First-principles data

Q: What does r²SCAN give for BeCN2 (R3m, #160)?
A: The low-frequency dielectric constant is 6.9.

Q: What does r²SCAN+rVV10 give for AsTeI (Pnma, #62)?
A: The low-frequency dielectric constant is 52.3.

Task: estimate the r²SCAN result for K2ZrAs2O6 (R-3m).
Answer: low-frequency dielectric constant 15.5

Task: estimate the r²SCAN+rVV10 result for AuSiP (P63mc, #186).
Answer: low-frequency dielectric constant 12.9